Simulation summary

Q: What does harmonic transition-state theory on rev-vdW-DF2 give for the Al(CH₃)₂* + CuCl* → Al(CH₃)₂Cl* + Cu* reaction on η2-phase CuAl(001) (Al/Cu-terminated, b < c < a) (remark: this method missed its lab check on barriers)?
A: The log10 of the forward rate constant in s⁻¹ at 200 °C, per site at unit coverages is 9.8, the log10 of the forward rate constant in s⁻¹ at 300 °C, per site at unit coverages is 10.3, the log10 of the forward rate constant in s⁻¹ at 400 °C, per site at unit coverages is 10.7 and the log10(k_rev/s⁻¹) at 300 °C, per site at unit coverages is 11.0.

Task: estimate the rev-vdW-DF2//r2SCAN+rVV10 result for the reaction 1/2 O2(g) → O(surface) on (112̄0) face of 4H-SiC, initially bare, after uptake of 7.5 O per square nanometre (1.07 nm² cell) (remark: r2SCAN+rVV10 missed its lab check on metals; a rebuilt layer, which a real surface needn't reach).
Answer: mean reaction energy between zero coverage and this coverage -4.28 eV and ΔEr averaged over the coverage interval starting at 3.7 nm⁻² and ending at this coverage -4.53 eV

Q: What does r²SCAN give for polar Pca2₁ ZrO₂ containing La on 6.25% of cation sites together with compensating O-site vacancies on 1.56% of O sites ((001) film at 0% biaxial strain, one quasi-random Zr30La2O63 cell, uniform polarization reversal with the polar and spacer layers swapping roles) (remark: the same calculation in r2SCAN+rVV10 missed its lab check; real films switch at far lower fields)?
A: The Ec (intrinsic, max. path slope, forward) is 7.5 MV/cm and the intrinsic coercive field from the maximum slope of the switching path, backward is 3.6 MV/cm.

Q: What does r²SCAN give for an O atom (bonded to 4 Ga; to 3 Ga without the defect; 2.29 Å from the defect) at interstitial H (charge -1; as H on metal; nearest metals Ga at 1.6 Å, Ga at 1.8 Å, Ga at 2.8 Å, Ga at 2.8 Å and Ga at 3.0 Å) in Ga₂O₃ in the amorphous state (remark: such values missed their lab check; a learned potential made the glass; usually not the lowest form at this charge; includes a lasting rearrangement of the glass)?
A: The C_Q (e²qQ/h) of ¹⁷O is 2.57 MHz and the EFG asymmetry parameter η is 0.41.

Task: estimate the r2SCAN+rVV10 result for Ti:Hf₀.₇₅Zr₀.₂₅O₂ in the antipolar Pbca phase, 3.12 cation% Ti (stress-free, one quasi-random Hf23Zr8TiO64 cell).
Answer: volume/cation 32.91 Å3

Q: What does HISS + transition-state theory with r2SCAN prefactors give for O-vacancy defect in a-In-Ga-Zn-O of metal composition In:Ga:Zn = 1:4:1 (atomic) (174-atom sample no. 5) (remark: a learned potential made the glass; not checked against measurements)?
A: The log10 of the defect diffusion coefficient in cm²/s at 100 °C, with the Fermi level at the CBM and trapping at charge 0 is -35.9, the log10 of the defect diffusion coefficient in cm²/s at 200 °C, with the Fermi level at the CBM and trapping at charge 0 is -28.3, the log10 of the defect diffusion coefficient in cm²/s at 300 °C, with the Fermi level at the CBM and trapping at charge 0 is -23.4 and the log10 of the defect diffusion coefficient in cm²/s at 400 °C, with the Fermi level at the CBM and trapping at charge 0 is -19.9.

Q: What does DD-PBE0 on HSE06 geometries give for Ti on Hf's site next to interstitial Li in monoclinic HfO2 in P21/c (charge -1, spin 1, about C1 symmetry, nucleus: Li with 5 O at 1.88 to 2.14 Å, 1 Ti at 2.31 Å and 1 Hf at 2.67 Å, part of the defect, 2.31 Å from the atom with the most spin)?
A: The a_iso(⁷Li) is 9.28 MHz, the dipolar HFCC A_dip of ⁷Li (A∥ = A_iso + 2A_dip) is 2.66 MHz, the ⁷Li quadrupolar coupling constant CQ is -0.24 MHz and the site spin magnetisation (Voronoi-cell integration) is 0.048 electrons.

Task: estimate the r2SCAN-D4//rev-vdW-DF2 result for the sublimation Ca2(iPr-guan)4(s) → Ca2(iPr-guan)4(g) (molecular crystal, space group P-1, 2 formula units per primitive cell, hypothetical packing copied from the Sr analogue) (remark: the same calculation in rev-vdW-DF2 missed its lab check on differences between like compounds).
Answer: E_sub (no ZPE or thermal corrections) 161.5 kJ mol⁻¹, heat of sublimation at 298 K (approximated as static energy − 2RT) 156.6 kJ mol⁻¹ and D4 London dispersion contribution to the sublimation energy (no vibrations) 127.3 kJ mol⁻¹

Q: What does r²SCAN give for SrF2 in Fm-3m (fluorite-type structure, in tension along [111], other stresses relaxed)?
A: The transverse strain perpendicular to the loading direction and to [11̄0] at 1% tensile strain is -0.3 %, the transverse strain perpendicular to the loading direction and to [11̄0] at 2.5% tensile strain is -0.7 %, the transverse strain perpendicular to the loading direction and to [11̄0] at 5% tensile strain is -1.4 %, the transverse strain perpendicular to the loading direction and to [11̄0] at 7.5% tensile strain is -2.0 %, the transverse strain perpendicular to the loading direction and to [11̄0] at 10% tensile strain is -2.6 % and the transverse strain perpendicular to the loading direction and to [11̄0] at 12.5% tensile strain is -3.0 %.

Q: What does HSE06 ΔSCF on r2SCAN geometries give for a defect pair of B-site Be and B-site C (Be_B–C_B) in cubic B1 N1 in F4̄3m (charge 0, atom: N with 1 C at 1.46 Å, 2 B at 1.56 to 1.57 Å and 1 Be at 1.68 Å, 1.5 Å from the defect) (remark: such values missed their lab check)?
A: The N 1s core-level shift (CLS) referenced to the ideal bulk crystal is 0.28 eV.

Task: estimate the RPBE//rev-vdW-DF2 result for the decomposition of surface-bound SiH₂I₂ to surface-bound SiH₂I and I on Si-terminated IrSi(011) (b < a < c) bearing an Si precoverage of 7.6 per nm² (1.57 nm² cell) (remark: DFT didn't follow the whole path; the reactant is unbound in this method, so this means little).
Answer: forward barrier Ea,fwd, referenced to the adsorbed reactant 0.24 eV

Q: What does PBEsol give for polar orthorhombic (Pca21) ZrO2 with Ga on 6.25% of the cation sites and compensating vacancies on 1.56% of the O sites ((111) film at +1% biaxial strain, one quasi-random Zr30Ga2O63 cell, uniform polarization reversal with the polar and spacer layers swapping roles) (remark: not checked against measurements)?
A: The switching barrier Eb is 30.5 meV per formula unit, the reaction energy of polarization switching, E_final − E_initial, without dopant rearrangement is 24.1 meV per formula unit and the switched charge density along c divided by two (Ps) is 42.5 μC/cm2.

Q: What does PBEsol on HSE06 geometries give for Pt on Si's site next to Sb on Si's site in diamond cubic Si in Fd-3m (charge 0, spin 1/2, about Cs symmetry, nucleus: Si with 1 Pt at 2.30 Å and 3 Si at 2.32 to 2.41 Å, 2.3 Å from the atom with the most spin, mean of 2 alike)?
A: The site spin magnetisation (Voronoi-cell integration) is 0.046 electrons.

Task: estimate the PBEsol (partly with r2SCAN force constants) + T-matrix and Boltzmann transport result for Zn at an interstitial site (Znᵢ) in Ga1 Sb1 (neutral, 1e20 defects/cm³, 300 K, relaxation-time approximation) (remark: the same calculation in r2SCAN missed its lab check; from a small supercell, whose images affect the defect strongly; the host's gap nearly or wholly closes in this functional).
Answer: ν at 50% cumulative κL 0.94 THz and phonon MFP at 50% thermal conductivity accumulation 320 nm

Task: estimate the RPBE//rev-vdW-DF2 result for HCHO(ads) → HCO(ads) + H(ads) on Ru(0001) with 1.3 nm⁻² of preadsorbed hexafluoroacetylacetonate (1.59 nm² cell, hfac: hexafluoroacetylacetonate).
Answer: forward barrier Ea,fwd, referenced to the adsorbed reactant 0.12 eV and reverse activation energy relative to the separately adsorbed products 0.48 eV

Task: estimate the r2SCAN+rVV10 result for the reaction CH3* + H* → CH4(g) (recombinative desorption) at neighbouring atoms of two dimers in one row (Ge-CH3 and Ge-H) on otherwise H-saturated Ge(001)(2×1) (2.56 nm² cell) (remark: not checked against measurements).
Answer: reaction energy with products at infinite separation 1.30 eV, ΔEr to the adsorbed product state, prior to desorption 1.15 eV and desorption energy of the gas-phase product 0.15 eV

Task: estimate the r²SCAN result for an O atom (bonded to 4 Zn at 1.90 to 2.00 Å) in amorphous In-Zn oxide (In:Zn = 1:2) (defect-free, quenched sample 7) (remark: such values missed their lab check; a learned potential made the glass; the sign means little, as η is near 1).
Answer: C_Q (e²qQ/h) of ¹⁷O -1.40 MHz and EFG asymmetry parameter η 0.95

Q: What does HISS give for an Al-on-As antisite defect (Al_As) in Al1 As1 (net spin 2 μB at charge +2 and 3 μB at charge +1) (remark: one charge is never the lowest (negative U); such barriers missed their lab check, and real ones can be far lower)?
A: The classical hole-capture energy barrier from the crossing of the configuration-coordinate curves, initial charge +1 is 0.07 eV.

Q: What does r²SCAN give for La-site Cr (Cr_La) in hexagonal La₂O₃ in P3̄m1 (net spin 1 μB at charge +2 and 2 μB at charge +1) (remark: such barriers missed their lab check, and real ones can be far lower)?
A: The electron capture barrier from Marcus theory (initial charge state +2) is 1.05 eV.

Task: estimate the PBEsol result for Ga at the Ru(0001)/O-terminated α-quartz SiO₂(0001) coincidence interface (one solute atom per 0.82 nm², matched at 13:4 surface cells, rotated by 13.9°, SiO2 strained by -0.9% and -0.9%) (remark: the same calculation in r2SCAN missed its lab check; an idealized interface, with no sites tried inside the SiO2; the fracture surfaces are metastable; the bare oxygen-rich face may have a lower form).
Answer: Rice-Wang change in work of separation per solute atom, solute on the Ru fracture surface (negative if embrittling) -0.62 eV

Task: estimate the PBE0-D3(BJ) on r2SCAN+rVV10 geometries result for the reaction Ge-Se + H2O → Ge-OH + H-Se of one molecule with one Ge-Se bond in GeSe in the amorphous state (at one 2.43 Å bond picked for a low transition state, with the attacked Ge bonded to 2 Se and 2 Ge, and the leaving Se to 2 Ge at an angle of 94° to the bond) (remark: the same calculation in r2SCAN+rVV10 missed its lab check on reaction energies; a learned potential made the glass).
Answer: reaction energy ΔE referenced to the isolated molecule and the bare glass, negative if favorable 0.42 eV

Q: What does r²SCAN give for migration of the Ga_Zn–Va_Zn pair in zinc-blende ZnS in F4̄3m (path: the lowest for long-range travel, charge -1) (remark: not checked against measurements)?
A: The lowest principal component of the activation elastic dipole tensor, transition state minus the orientation average of the ground state (positive if the crystal expands) is -5.8 eV, the middle principal value of the elastic dipole difference between the transition state and the orientational average of the ground state, positive for expansion is -3.2 eV and the largest principal value of the saddle-point elastic dipole tensor relative to the orientationally averaged ground-state dipole tensor (positive for lattice expansion) is 2.4 eV.

Task: estimate the r²SCAN result for Ti-site Os (Os_Ti) in rutile TiO₂ in P4₂/mnm (net spin 3 μB at charge +1 and 2 μB at charge 0) (remark: depends on the cell's size; from an extrapolated curve; such barriers missed their lab check, and real ones can be far lower).
Answer: classical electron capture barrier at charge +1 from the configuration coordinate diagram 0.01 eV and electron capture barrier from Marcus theory (initial charge state +1) 0.02 eV

Task: estimate the PBEsol result for Ni2Al3 in P-3m1 (D513 structure, in shear on (10-11) along [-12-10], other stresses relaxed) (remark: the indices depend on the axes' setting, which may be turned 180° about c from the usual one).
Answer: true shear stress at a shear strain of 21% 14.9 GPa, true shear stress at a shear strain of 24.5% 15.7 GPa, true shear stress at a shear strain of 26.4% 15.9 GPa, true shear stress at a shear strain of 28% 15.8 GPa, true shear stress at a shear strain of 29.8% 15.4 GPa and true shear stress at a shear strain of 31.5% 14.6 GPa

Q: What does HSE06 give for a defect pair of Al-site Ga and Al-site Si (Ga_Al–Si_Al) in θ-Al₂O₃ in C2/m (charge 0, spin 1/2, on the Al site with 4 O at a mean 1.77 Å and the Al site with 4 O at a mean 1.77 Å, about C1 symmetry, nucleus: Si with 4 O at 1.66 to 1.72 Å, part of the defect and with the most spin) (remark: this charge is never the stable one)?
A: The site spin magnetisation (Voronoi-cell integration) is 0.257 electrons, the integrated s spin density inside the atomic PAW sphere is 0.037 electrons, the PAW-sphere p spin population of the atom is 0.056 electrons and the d-orbital spin population in the atom's PAW sphere is 0.028 electrons.

Task: estimate the r2SCAN+rVV10 result for the band of the twist of NH2 bonded to two Ir (the lower in wavenumber of 2 such; one mode per cell) at the reacting site after the step N2H4 → NH2* + NH2* (N2H4 dissociates at its N-N bond) on Ir(111) (clean) (1.0 nm² cell) (remark: not checked against measurements; the product may have lower forms).
Answer: IR intensity per cell with the field normal to the surface 0.0 km/mol

Q: What does HISS + transition-state theory with a kT/h prefactor give for a Si dangling bond (backed by two O and one Si) near the interface of SiO2 on Si0.75Ge0.25(110) strained to Si (1.4 Å into the amorphous SiO2 from interface 1, total charge 0, reaction: Si-F + H2O → Si-OH + HF) (remark: one path at one site in one model; an end point may not be fully relaxed; not checked against measurements)?
A: The log10(k_rev/s⁻¹) with zero-point energy correction at 125 °C is 0.5 and the log10(k_rev/s⁻¹) with zero-point energy correction at 400 °C is 5.8.

Q: What does transition-state theory with Eckart tunneling on r2SCAN-D4//ωB97X-D3(BJ) give for the ligand-exchange reaction SiH₂I₂ + Si(CH₃)₃[N(CH₃)₂] → SiHI₂N(CH₃)₂ + SiH(CH₃)₃ in the gas phase (remark: not checked against measurements)?
A: The base-10 logarithm of the limiting high-pressure rate constant k∞ in cm³ molecule⁻¹ s⁻¹ at 100 °C is -29.7, the base-10 logarithm of the limiting high-pressure rate constant k∞ in cm³ molecule⁻¹ s⁻¹ at 200 °C is -27.0, the base-10 logarithm of the limiting high-pressure rate constant k∞ in cm³ molecule⁻¹ s⁻¹ at 300 °C is -25.2 and the base-10 logarithm of the limiting high-pressure rate constant k∞ in cm³ molecule⁻¹ s⁻¹ at 400 °C is -23.9.

Q: What does RPBE//r2SCAN+rVV10 give for the reaction O-InEt2* + H2O → O-InEt(OH)* + C2H6 (co-reactant's ligand exchange; following O-H* + InEt3 → O-InEt2* + C2H6; the grafted In is bonded to one O and one OH of the surface) on hydroxylated rutile SnO₂(110) with 4.7 terminal OH and 4.7 μ-OH per nm² (1.29 nm² cell) (remark: r2SCAN+rVV10 missed its lab check on barriers; a higher saddle may lie on the way; sensitive to the slab's thickness)?
A: The forward reaction barrier from the adsorbed state is 1.13 eV, the apparent activation energy (TS relative to the separated reactants) is 0.74 eV and the Ea,rev (from an intermediate) is 1.92 eV.

Task: estimate the optB88-vdW//rev-vdW-DF2 result for I loss from SiClI₃* to give SiClI₂* and I* on the Si-terminated (210) facet of HfSi (axis convention b < c < a) (remark: the same calculation in rev-vdW-DF2 missed its lab check; it probably has a faster way to split).
Answer: transition-state energy relative to the gas-phase reactant -3.12 eV

Task: estimate the HSE06 on r2SCAN geometries result for a Ga atom (bonded to 5 O at 1.89 to 1.99 Å) in non-crystalline In-Ga oxide of metal composition In:Ga = 1:2 (defect-free, quenched sample 6) (remark: such values missed their lab check; a learned potential made the glass; the sign means little, as η is near 1).
Answer: gallium-71 quadrupolar coupling C_Q -11.7 MHz

Q: What does PBEsol give for the solute Zn on the (111) surface of cubic Cu in Fm3̄m (unreconstructed, with the A step (close-packed, with a square microfacet), on the vicinal (557) surface with terraces 12.4 Å wide, one Zn per 7.6 Å of step, with Zn in place of a top-layer Cu atom in the terrace's middle)?
A: The Δz above the unrelaxed top layer of the terrace is 0.10 Å and the closest Zn-Cu contact is 2.52 Å.